First-principles data

[r2SCAN+D3(BJ)-ATM] intermetallic Zr2Cu3Ga [R-3m, rhombohedral]: ΔH_f = -0.3 eV atom⁻¹
[PET-OMAD-S (machine-learned potential)] ordered InP0.6Sb0.4 [R3m, rhombohedral] (remark: without LO-TO splitting): highest-frequency Γ mode without LO–TO splitting = 309 cm^-1
[optB88-vdW] ferroelectric LiNbO3 [R3c], +1% biaxial strain in the (0001) plane, other dimensions held: calculated minimum direct band gap = 3.647 eV; vs expt.: unstrained LiNbO3 (R3c): smallest direct gap 4.3 eV (single crystal, 298 K, direct transition)
[HSE06] ordered Al2Se2.5S0.5 [P1, triclinic]: highest Γ-point phonon frequency of the simulation cell = 431.9 cm^-1, ΔE_mix vs. Cc Al2Se3 and Cc Al2S3 = 5.833 meV atom⁻¹
[AM05] In2GaAl2Sb5 [I-4m2] (remark: doubtful: it includes the strain energy of another functional's geometry): ΔH_f = -0.1 eV atom⁻¹
[HSEsol+SOC] ordered Cd0.25Hg0.75O [Pm, monoclinic], biaxially strained by +2% in the (010) plane, cell otherwise fixed: calculated band gap = 1.3 eV
[HISS] KNaAsH [P3m1, trigonal]: elastic-constant Debye temperature T_D = 217.3 K
[HSE06] La2Pd2SiAs [P-6m2, hexagonal] (remark: doubtful: it includes the strain energy of another functional's geometry): ΔH_f = -1.3 eV atom⁻¹